DFT results

crystal & symmetry & system & functional & remark & result \\
\hline
dissociative electron ionisation of isolated Al(SiH$_{3}$)Cl (products: AlCl, SiH$_{3}$⁺, 2 e⁻) & - & - & B2GP-PLYP-D3(BJ)//ωB97X-D3(BJ) & not checked against measurements & thermochemical threshold energy at 0 K 9.05 eV \\
gaseous CH3NCH2 & - & at 10 Pa with 100 Pa N$_{2}$ as the bath gas & unimolecular rate theory on r2SCAN-D4//PBE0-D3(BJ) & the same calculation in ωB97M-V missed its lab check on main-group rates; faster routes may be missing & log10 of an upper bound on the total one-step unimolecular decomposition rate in s⁻¹ (100 °C) -21.6; log10 of an upper bound on the total one-step unimolecular decomposition rate in s⁻¹ (200 °C) -13.9; log10 of an upper bound on the total one-step unimolecular decomposition rate in s⁻¹ (300 °C) -8.9; log10 of an upper bound on the total one-step unimolecular decomposition rate in s⁻¹ (400 °C) -5.5; temperature at which an upper bound on the total one-step unimolecular decomposition rate reaches 0.01 s⁻¹ 555 °C \\
4H-SiC & P63mc & Hf on C's site, 4H polytype, hexagonal (h) C site, neutral, Hf relaxed off the site, like an interstitial beside a vacancy, 1e20 defects/cm³ & PBEsol (partly with r2SCAN force constants) + T-matrix and Boltzmann transport & the same calculation in r2SCAN missed its lab check; from a small supercell, whose images affect the defect strongly; rough, as it relaxed to another structure than r2SCAN's; that move may be an artifact of one k-point; rough, as its distortion may be an artifact of one k-point & mean phonon-defect scattering rate from the mass change alone (2 THz) 4.8 ns⁻¹; mean phonon-defect scattering rate from the mass change alone (3 THz) 64 ns⁻¹; mean phonon-defect scattering rate from the mass change alone (4 THz) 730 ns⁻¹; mean phonon-defect scattering rate from the mass change alone (6 THz) 110 ns⁻¹; mean phonon-defect scattering rate from the mass change alone (8 THz) 62 ns⁻¹; mean phonon-defect scattering rate from the mass change alone (12 THz) 88 ns⁻¹ \\
TiHI$_{3}$ adsorbed on an aluminum-terminated γ-TiAl(110) slab & - & - & RPBE//rev-vdW-DF2 & the same calculation in rev-vdW-DF2 missed its lab check & formation energy (against Ti(s), HI(g) and H2(g)) -4.84 eV \\
tetragonal perovskite BaTiO$_{3}$ & - & barium-site sodium & HSE06 & the perfect host is probably unstable at 0 K; not checked against measurements & highest stable charge 1 e; lowest stable charge -1 e \\
a free-standing (001) film of 4 cation layers cut from α-PbO2-type (Pbcn) GeO2 & - & indexed on a 4.3 × 5.3 × 4.8 Å cell, bare & r2SCAN+rVV10 & not checked against measurements; it may have no barrier to the lower form; only metastable & mean bond length of O bound to 2 cations (at the surface) 1.82 Å; mean Bader charge of O bound to 2 cations (at the surface) -1.23 e \\
gaseous GeCl3(NHMe)⁺ & - & doublet, cation of: trichloro(methylamino)germane & ωB97X-D3(BJ) & - & zero-point energy 1.563 eV \\
beta-Ga$_{2}$O$_{3}$ & - & carbon in an interstitial position, spin magnetic moments of 1 and 0 μB in charge states +3 and +2, respectively, metastable in charge state +2 & DD-r2SCAN + one-dimensional multiphonon theory with HSE06 coupling & one charge is never the lowest (negative U); a lower electronic state was found; one vibration describes it poorly; near or past the s-wave limit, so it only shows fast capture; such values missed their lab check badly, and real capture can be far faster & direct multiphonon capture cross-section at 300 K (electron capture at charge +3) 4.4e-12 cm² \\
amorphous In-Ga-Zn-O (In:Ga:Zn = 2:2:1) & - & Zn atom (bonded to 4 O at 1.93 to 1.96 Å), quenched sample no. 8, free of defects & HSE06 on r2SCAN geometries & such values missed their lab check; a learned potential made the glass & quadrupole coupling C_Q of ⁶⁷Zn -8.0 MHz \\
reactant complex of the gas-phase oxidative addition IrCp(CO) + SiH2Cl2 → Ir(SiH2Cl)CpCl(CO) & - & triplet state & PBE0-D3(BJ)//ωB97X-D3(BJ) & not checked against measurements; strong spin-orbit coupling is left out & enthalpy at 298 K relative to the separated reactants -25.1 kJ/mol \\
gas-phase reaction HfCl2(NMe2)2 → HfCl2(NMe2) + NMe2 & - & - & PBE0-D3(BJ) & - & Hf-N distance to the leaving ligand in the reactant 1.991 Å; total Wiberg-Mayer bond order to the leaving ligand 1.05; relaxed force constant of the bond that breaks 350 N/m; Bader charge on the leaving ligand in the reactant -0.52 e; electronic dissociation energy to unrelaxed fragments 416 kJ/mol \\
SrAu3Al2 & Pnma & r2SCAN structure, axes b < c < a & r2SCAN+SOC & - & ballistic conductance per area (across the (001) plane) 0.273 ×10¹⁵ S/m²; ballistic conductance per area (across the (100) plane) 0.249 ×10¹⁵ S/m²; ballistic conductance per area (across the (010) plane) 0.285 ×10¹⁵ S/m²; ballistic conductance per area (across the (110) plane) 0.280 ×10¹⁵ S/m²; ballistic conductance per area (across the (101) plane) 0.268 ×10¹⁵ S/m²; ballistic conductance per area (across the (011) plane) 0.290 ×10¹⁵ S/m² \\
gaseous n-C4H10⁺ & - & doublet, cation of: butane & ωB97X-D3(BJ) & - & shortest C-H bond length 1.099 Å; longest C-H bond length 1.117 Å; shortest C-C bond length 1.474 Å; longest C-C bond length 1.897 Å \\
bare (0001)-oriented ruthenium surface & - & Ru atom (in C10H9Ru; bonded to 8 C, and to 3 Ru of the surface) of reacted RuCp2 (split into C10H9Ru (on Ru) and H (on Ru)), coverage = 0.99/nm2 & RPBE ΔSCF on r2SCAN+rVV10 geometries & not checked against measurements; other products may be lower; less sure for a transition metal in a compound & core-level Ru 3d5/2 binding-energy shift (relative to Ru bonded to 10 C in gaseous RuCp2, after adding the adsorbate-free surface's work function) -0.72 eV \\
vapor-phase conversion of PtCl2(CO)2 to Pt(N(CH3)2)Cl(CO)2 by ligand exchange with SiH3N(CH3)2 (byproduct SiH3Cl) & - & - & PW6B95-D3(BJ)//ωB97X-D3(BJ) & not checked against measurements & reaction enthalpy at 298 K 42.1 kJ/mol \\
bare (110)-oriented tungsten surface & - & ordered monolayer of the carboxylic acid C11H5F17O2 (R-COOH → RCOO* + ½ H2, R = 1H,1H,2H,2H-perfluorodecyl), 2.83 × 10¹⁴ molecules/cm², 1 per cell & optB88-vdW on rev-vdW-DF2 geometries & this kind of calculation missed its lab check; such changes were mostly too negative; noisy by about 0.05 eV & change in work function on coating -0.89 eV \\
amorphous InGaZnO4 (cooled at 3 K/ps) & - & In atom (bonded to 6 O at 2.11 to 2.51 Å), defect-free, quenched sample 5 & LAK on r2SCAN geometries & such values missed their lab check, which had only other elements; a learned potential made the glass & quadrupole coupling C_Q of ¹¹⁵In 263 MHz \\
bare WC(0001), ending in W & - & (dimethylamino)trimethylsilane adsorbed, 0.88 nm² periodic slab model & RPBE//r2SCAN+rVV10 & not checked against measurements; a lower, reacted state exists & molecular adsorption energy (negative if bound) 0.58 eV \\
CH3CH adsorbed on Mo/Si-terminated tetragonal MoSi2(110) & - & - & RPBE//rev-vdW-DF2 & the same calculation in rev-vdW-DF2 missed its lab check & formation energy (against CH4(g) and H2(g)) 1.94 eV \\
the gas-phase reaction IrHF5 → IrF4 + HF & - & - & transition-state theory on ωB97M(2)//PBE0-D3(BJ) & not checked against measurements; a lower saddle may have been missed & log10 of the high-pressure rate constant in s⁻¹ (200 °C) 5.2; log10 of the high-pressure rate constant in s⁻¹ (300 °C) 6.7; log10 of the high-pressure rate constant in s⁻¹ (400 °C) 7.8 \\
hexagonal GaN & - & nitrogen-site antimony, charge +1, spin 1/2, about C1 symmetry, nucleus: Ga with 4 N at 1.92 to 1.96 Å, 5.01 Å from the atom with the most spin & HSE06 & - & quadrupole coupling eQVzz/h of ⁶⁹Ga -11.9 MHz; field-gradient asymmetry η 0.82; net spin on the atom (in its Voronoi cell) 0.007 electrons; net s spin on the atom (in its PAW sphere) 0.001 electrons; net p spin on the atom (in its PAW sphere) 0.005 electrons; net d spin on the atom (in its PAW sphere) 0.003 electrons \\
Au adatom on a free-standing 1H-WSe$_{2}$ monolayer with a nearest-neighbour Se divacancy in the top layer & - & at its adsorption site for approach from above, sheet supercell of 79 atoms & HSE06+rVV10 on r2SCAN+rVV10 geometries & - & highest filled level relative to the vacuum (on the atom's side) -4.78 eV; lowest empty level relative to the vacuum (on the atom's side) -4.06 eV \\
single W adatom on a free-standing pristine GaSe monolayer & - & - & rev-vdW-DF2 on r2SCAN+rVV10 geometries & not checked against measurements; the top is a crossing of two electronic states; a trap on the path costs more to leave & barrier to pass through the sheet from where it lands 0.15 eV \\
substitutional Si at a lattice site 0.7 Å below the stepped Rh(211) surface & - & - & RPBE on rescaled rev-vdW-DF2 geometries & the same calculation in rev-vdW-DF2 missed its lab check on pure metals & substitution energy (Si taken from solid Si, Rh returned to solid Rh) -2.01 eV; segregation energy (from the like site 4.5 Å deep, negative if this site is favored) -0.88 eV \\
dried amorphous SiO2, with strained, exposed Si and 1.4 free OH per nm² & - & Cl atom (bonded to Si of the surface) of reacted ZrCl4 (split into Cl3Zr (on O) and Cl (on Si)), coverage 0.69 per nm² & PBEsol ΔSCF on r2SCAN+rVV10 geometries & not checked against measurements; one small patch, and a learned potential made the glass; the surface is metastable, as it has a lower form; other products may be lower & core-level Cl 2p3/2 binding-energy shift (relative to Cl bonded to Zr in gaseous ZrCl4) -0.05 eV \\
m-HfO$_{2}$(001)/a-SiO$_{2}$ heterostructure & - & O atom (bonded to 2 Si at 1.59 to 1.79 Å with an angle of 134°; 2.3 Å from the defect's centre; 4.1 Å into the amorphous SiO2 from the interface) at interstitial H (charge -1; 5.2 Å into the amorphous SiO2 from the interface) in a stack & r2SCAN ΔSCF on HSE06 geometries & atoms' shifts narrowly missed their lab check; one small model of the interface; includes this model's interface dipole & core-level O 1s binding-energy shift (relative to the mean line inside the monoclinic HfO2 without the defect) -0.62 eV \\
amorphous Ga-Zn oxide (Ga:Zn = 1:5) & - & O atom (neighbours Ga at 1.90 Å (which has 3 O), Zn at 2.00 Å (4 O), Zn at 2.00 Å (4 O), Zn at 2.03 Å (4 O); 2.86 Å from the defect) at an O vacancy holding one H (charge -1; as H on metal; the missing O was bonded to 1 Ga and 2 Zn; nearest metals Zn at 1.8 Å, Zn at 2.1 Å, Zn at 2.7 Å, Zn at 2.7 Å and Ga at 2.9 Å) & r2SCAN & not checked against measurements; a learned potential made the glass; metals trap two of the electrons, and in HSE06 such forms are almost never as stable as charge +1; without the cell's charged background, about 0.2 eV higher per unit of positive charge; with the core hole its sign may differ & initial-state O 1s binding-energy shift (relative to its element's mean in the defect-free film) 0.04 eV; initial-state O 1s binding-energy shift (relative to the same atom without the defect) -0.53 eV \\
aqueous half-reaction [VO2Cl2]⁻ + H2O + H⁺ + e⁻ ⇌ [VOCl2(OH)(H2O)]⁻ & - & - & ωB97M-V/SMD//B3LYP-D4 with 12 explicit outer waters & the method's mean absolute error on like measurements is 0.19 V & standard reduction potential vs SHE 1.21 V \\
single gas-phase pair of neutral Sr and Tl atoms & - & most stable electronic state found & scalar-relativistic r2SCAN & - & energy of the next electron configuration found above the lowest (1 Å apart) 0.73 eV; energy of the next electron configuration found above the lowest (1.1 Å apart) 0.67 eV; energy of the next electron configuration found above the lowest (1.2 Å apart) 0.53 eV; energy of the next electron configuration found above the lowest (1.3 Å apart) 0.34 eV; energy of the next electron configuration found above the lowest (1.4 Å apart) 0.15 eV; energy of the next electron configuration found above the lowest (1.5 Å apart) 0.02 eV \\
dimer-reconstructed Si(100)-(2×1) surface with each dimer atom capped by one H & - & etch step (*Ge)(*Si)(*SiH)SiH + HCl(g) → (*Ge)(*SiH)SiHCl + *SiH (HCl breaking the Si-Si back bond; Ge in place of one of the site's Si neighbours), in-plane supercell area: 1.18 nm2 & RPBE//r2SCAN+rVV10 & not checked against measurements & adsorption energy before reaction (negative if bound) 0.15 eV \\
polar Pca2₁ phase of Hf$_{0.5}$Zr$_{0.5}$O$_{2}$ with 18.8 cat.% Bi and compensating vacancies on 4.69% of O sites & - & unstressed, disorder represented by a single Hf$_{13}$Zr$_{13}$Bi$_{6}$O$_{61}$ quasirandom cell & r2SCAN+rVV10 & - & effective coordination number of Bi 5.8; mean bond length of Bi 2.317 Å; effective coordination number of Hf 6.6; mean bond length of Hf 2.135 Å; effective coordination number of Zr 6.3; mean bond length of Zr 2.134 Å \\
the aqueous cleavage of the Si-H bond of Si(OSiH3)3-H (a cluster model of silicon's native oxide) by HF with HCl & - & 3 further explicit waters, etchant at 1 mol/L, its parts already together, associative path & LC-ωPBE-D3(BJ)/SMD//B3LYP-D4 & this method missed its lab check; the change with temperature is unreliable & log10 of the Eyring rate per bond in s⁻¹ (80 °C, 1 mol/L of preassociated etchant) -1.8 \\